DFT-PBEsol run on MnRuFeAl in R3m, neutral Fe-on-Mn antisite, 32-atom cell, from the pure elements finished: defect formation energy = 0.34 eV